Compound & Space group & System & Method & Remark & Result \\
\hline
Hf3ZrC2Sn2 & P3m1 & neutral C vacancy (next to 6 Hf), 32-atom cell, from the pure elements & optPBE-vdW & doubtful: it includes the strain energy of another functional's geometry & E$_{form}$ 3.41 eV \\
NaSr$_3$Be$_3$B$_3$O$_9$F$_4$ & R3m, No. 160 & neutral native F interstitial, supercell of 46 atoms & r²SCAN+D4 & - & net magnetic moment of the simulation cell (spin only) 1 Bohr magnetons; highest spin moment of any atom 0.267 Bohr magnetons \\
Rh$_3$Co$_4$(11$\bar{2}$0) slab & R3m, No. 160 & film 6.5 angstroms in thickness & DFT (PBEsol) & - & electronic density of states near the Fermi level (within about 0.2 eV) 1.421 states/eV per atom; near-E$_F$ spin polarization -22.52 %; highest spin moment of any atom 1.963 Bohr magnetons \\
Cu & C2/m & Pt substituting for Cu (site 1 of 2), 1 in 27 & r²SCAN+rVV10 & doubtful: it includes the strain energy of another functional's geometry & energy of substitution -0.60 eV \\
Ga$_2$Al$_3$P$_3$Sb$_2$(0 1 0) slab & Imm2, No. 44 & film 10.1 angstroms in thickness & WC & - & E$_{vac}$ − E$_{VBM}$ 4.71 eV \\
BaMoO$_3$ & R$\bar{3}$m, No. 166 & Ce dopant on a Ba site, 1-in-7 replacement & DFT (PBEsol) & - & electronic density of states near the Fermi level (within about 0.4 eV) 0.788 states/eV per atom \\
Mg$_3$La$_4$Zn & P4/mmm, No. 123 & neutral La vacancy (8-fold site), supercell of 32 atoms & HSE06 hybrid DFT & - & electronic density of states near the Fermi level (within about 0.4 eV) 0.878 states/eV per atom \\
Rb$_2$TiCl$_4$Br$_2$(1 0 0) slab & I4/mmm, No. 139 & film 3.6 angstroms in thickness & DFT-LDA & - & computed direct band gap 1.900 eV \\